* a free-standing (101) film of 5 cation layers cut from tetragonal (P42/nmc) Hf0.5Zr0.5O2, indexed on a 3.6 × 3.6 × 5.2 Å cell, Hf and Zr in alternate planes, with 4 H2O taken up on each face per 45 Å² cell: r²SCAN+rVV10 (remark: not checked against measurements; it may have no barrier to the lower form; sensitive to the arrangement of H; only metastable) size of the vacuum-level shift from one face to the other 0.03 eV, IE shift vs. bare film (from bulk Ev, avg. of both faces) -1.86 eV
* gaseous InCl(NH2)2⁻, doublet, anion of: diamidochloroindium: ωB97X-D3(BJ) lowest Hirshfeld spin population of any NH2 ligand 0.10, highest amido-group spin population (Hirshfeld) 0.13
* Ga-Zn-O in the amorphous phase (Ga:Zn at. ratio 1:2), O atom (bonded to 4 Zn at 1.94 to 2.19 Å), defect-free, melt-quenched sample 2: LAK on r²SCAN geometries (remark: such values missed their lab check; a learned potential made the glass; the sign means little, as η is near 1) nuclear quadrupole coupling constant C_Q of ¹⁷O 2.81 MHz
* O vacancy in the vicinity of the a-InGaZn4O7/a-HfO2 interface, interface 2, depth 6.6 Å into a-InGaZn4O7, CN(Ga) = 1, CN(In) = 1, CN(Zn) = 2: HISS (remark: one site in one model; one charge is only metastable; the glass itself may hold the carrier; a lower structure may be missing; the same calculation in HSE06 missed its lab check) thermodynamic charge-state transition energy (+2/+1) measured from the valence band top of amorphous InGaZn4O7 3.73 eV
* the gas-phase dissociative electron attachment e⁻ + Zr(O)H → ZrO⁻ + H: ωB97M-V//ωB97X-D3(BJ) (remark: not checked against measurements) thermochemical threshold at 0 K 1.64 eV
* adsorbed CH3CCH on Si-terminated CoSi2(111): RPBE//rev-vdW-DF2 (remark: the same calculation in rev-vdW-DF2 missed its lab check on binding energies) harmonic-oscillator adsorption free energy at 10 Pa, 200 °C -0.14 eV, harmonic-oscillator adsorption free energy at 10 Pa, 300 °C 0.14 eV, harmonic-oscillator adsorption free energy at 10 Pa, 400 °C 0.41 eV
* Rh(C2H4)2(acac) adsorbed on Rh(111), acac: acetylacetonate: RPBE//rev-vdW-DF2 (remark: the same calculation in rev-vdW-DF2 missed its lab check) chemisorption or physisorption energy (negative if bound) 0.47 eV, E_f (vs. Rh(s), CH4(g), H2O(g), H2(g)) 11.74 eV
* O vacancy in the vicinity of the a-InGa3Zn2O8/a-HfO2 interface, at a depth of 6.3 Å in amorphous InGa3Zn2O8 from interface 2, with 3 Ga and 1 Zn nearest neighbors: TASK (remark: one site in one model; shallow levels aren't counted; a nearby site is lower; a lower state of another sort isn't counted; a lower structure may be missing) lowest-formation-energy charge state with the Fermi level at the valence band edge of amorphous InGa3Zn2O8 2 e, thermodynamically stable charge state for EF at the a-InGa3Zn2O8 CBM 0.00 e
* the reaction SiBrCl* → SiCl* + Br* on Si/Ti-terminated C54-TiSi2(131) (axes a < b < c): harmonic transition-state theory on r²SCAN+rVV10//rev-vdW-DF2 (remark: the same calculation in rev-vdW-DF2 missed its lab check on barriers; further bonds break past the saddle) lg(k_fwd/s⁻¹) at 200 °C 12.1, lg(k_fwd/s⁻¹) at 300 °C 12.1, lg(k_fwd/s⁻¹) at 400 °C 12.1, log10 of the reverse reaction rate per site in s⁻¹ at unit coverages and 300 °C 10.3
* NMe3 adsorbed on Ru(0001), with a full layer of H in fcc hollows, coverage 0.99 × 10¹⁴ cm⁻², molecular state: r²SCAN+rVV10 energy cost of deforming the surface to its adsorbed geometry 0.04 eV, distortion energy of the adsorbate, E_dist,ads 0.01 eV, ΔE_int of the deformed adsorbate and slab -0.75 eV, ΔEc,nl on adsorption (nonlocal dispersion term) -0.42 eV
* InP(110) + 5.4 H/nm² (adsorbed on the bare surface), removal of one surface atom as InH(g), 1.47 nm² surface cell: r²SCAN+rVV10 (remark: not checked against measurements; an upper bound) energy required for removal at the least strongly held site found, any ligands being taken from the surface 4.05 eV
* near-interface N vacancy in Si4O5N2/Si(001), site in the amorphous Si4O5N2 film, 1.0 Å off interface 2, CN = 3 (Si): TASK (remark: one site in one model; the defect moves or rebonds away from this site; the same calculation in HSE06 missed its lab check) defect effective U parameter centered on charge state 0 0.92 eV
* Si dangling bond (backed by three C) with added NH2 near the interface of SiO2 on the polar faces of 4H-SiC, 0.8 Å deep in 4H-SiC, interface 1, Si-face (0001) 4H-SiC/SiO2: DFT-HSE06 (remark: one site in one model; the site was built around H, so may be tight; a lower structure may be missing; the passivant also bonds to other atoms; not checked against measurements) passivation reaction energy (negative if exothermic) exchanging atoms with N2 molecules and H2 molecules (Fermi level at mid-gap of 4H-SiC) -1.79 eV, passivation reaction energy (negative if exothermic) from NH3, releasing 1/2 H2 (Fermi level at mid-gap of 4H-SiC) -0.68 eV
* gaseous (CH2SiH2)3, name: 1,3,5-trisilacyclohexane: ωB97M-V without VV10//ωB97X-D3(BJ) μ 1.31 D, mean static electronic polarisability 16.6 Å^3
* argutite (GeO2), complex of a germanium vacancy and an arsenic dopant on a germanium site, charge -3, atom: O with 1 As at 1.71 Å and 1 Ge at 1.81 Å, 1.7 Å from the defect: PBEsol ΔSCF on r²SCAN geometries (remark: such values missed their lab check) ΔEB(O 1s) relative to the perfect crystal -1.74 eV
* amorphous SiO2 with 4.1 OH per nm², reaction O-H* + Mo(cht)(CO)3 → O-Mo(CO)3(cht·H)* (Mo(cht)(CO)3 = tricarbonyl(cycloheptatriene)molybdenum) at a full inhibitor layer of butylphosphonic acid (bound by BuPO3H2 + OH* → PC4H10O3* + H2O; 3.4 per nm²), 1.45 nm² cell: ωB97M-V//r²SCAN+rVV10 (remark: not checked against measurements; one patch of a glass that a learned potential made; the slab has a lower form) reaction energy before product desorption, relative to the separated reactants 0.94 eV
* tetragonal (P42/nmc) HfO2 with Gd on 6.25% of the cation sites and compensating vacancies on 1.56% of the O sites, clamped to the polar phase's (111) plane at 0% biaxial strain, in its own lowest orientation, one quasi-random Hf30Gd2O63 cell: r²SCAN+rVV10 (remark: the tetragonal cell is distorted, and is tetragonal only on average) average Bader charge of Gd 2.22 e, average Bader charge of Hf 2.73 e, average Bader charge of O -1.37 e
* C [Fd-3m], Ru on C's site, net spin 1 μB at charge +1 and 0 μB at charge 0: DFT-HSE06 (remark: such energies were too low in their lab check) vertical emission energy for radiative electron capture at charge state +1 5.14 eV, E_opt (vertical), electron photoionization to the conduction band from charge 0 5.26 eV, vertical photoionization energy for hole emission from charge state +1 0.15 eV
* Ba-doped m-Hf0.5Zr0.5O2 (P21/c), 3.12 cat% Ba, with 1.56% compensating O vacancies, relaxed lattice parameters and positions (zero stress), one Zr16Hf15BaO63 SQS, no configurational averaging: DFT-PBEsol tr(ε^S)/3 (static, relative) 19.8, smallest principal component of the clamped static dielectric tensor 16.4, intermediate principal clamped static permittivity ε^S 21.1, maximum principal value of the clamped static dielectric tensor (constant strain) 22.1
* CoAl [Pm-3m], unsupported (110) film with a thickness of 1.8 nm, made, thickness of 9 atomic planes: r²SCAN on rescaled PBEsol geometries (remark: not checked against measurements) energy per atom relative to the bulk crystal at 0 K 0.190 eV atom⁻¹, excess energy per unit nominal surface area at 0 K 2.43 J/m2
* amorphous Si2N2O with 1.7 NH2, 3.4 OH and 3.4 NH per nm², aniline adsorbed, 1.18 nm² cell: rev-vdW-DF2//r²SCAN+rVV10 (remark: not checked against measurements; one patch of a glass that a learned potential made; the slab has a lower form) adsorption energy of the intact molecule, negative when bound -0.75 eV
* parallel bilayer of MgCl2 on H-MoTe2 sliding from AbA BcA to AbA CaB stacking, stacking written from the bottom layer up, anion sites capitalized, lattice mismatch fully accommodated by strain: optB86b-vdW (remark: not checked against measurements; sensitive to the choice of valence shells) interlayer binding energy (in AbA BcA stacking) 18.20 meV/Å², sliding barrier (out of AbA BcA stacking) 13.46 meV per unit cell, sliding barrier per area (out of AbA BcA stacking) 1.231 meV/Å², activation energy for sliding away from AbA CaB stacking 5.80 meV per unit cell, peak interlayer shear stress (out of AbA BcA stacking) 268 MPa
* 4H-SiC, complex of a silicon vacancy and a carbon-on-silicon antisite, 4H, charge state -3, S = 1/2, hexagonal and quasi-cubic Si sites, approximately Cs symmetry: r²SCAN on HSE06 geometries net unpaired spin on all carbon atoms combined 0.97 electrons, net unpaired spin on all silicon atoms combined 0.03 electrons
* Ir(111) with one fcc-bound O atom per four top-layer Ir atoms (2×2 periodicity), C atom (in CHO; bonded to H and O, and to O of the surface) of reacted HCHO (split into CHO (on Ir and O) and H (on Ir)), at a coverage of 0.98/nm²: RPBE ΔSCF on r²SCAN+rVV10 geometries (remark: other products may be lower) binding energy of the C 1s photoemission line (zero at the Fermi level, calibrated using one measured line) 286.81 eV